RaGaBO$_4$ in I$\bar{4}$ by DFT (r2SCAN) -> heat of formation -2.56 eV atom⁻¹
CsAcO$_2$ in R3m by DFT (PBEsol) -> heat of formation -2.53 eV atom⁻¹
YAg$_5$ in P6/mmm by DFT (r2SCAN) -> heat of formation -0.10 eV atom⁻¹
ScNbTe2 in P-6m2 by r²SCAN+rVV10 -> heat of formation -0.77 eV atom⁻¹
BaAg$_2$SnGe in I4mm by DFT-LDA -> heat of formation -0.41 eV atom⁻¹
SrPd3Be2 in P6/mmm by DFT (PBEsol) -> heat of formation -0.61 eV atom⁻¹
Zr$_2$P$_3$S in P4mm by DFT (r2SCAN) -> heat of formation -1.24 eV atom⁻¹
YbPdCd in P$\bar{6}$2m by DFT (r2SCAN) -> heat of formation -0.70 eV atom⁻¹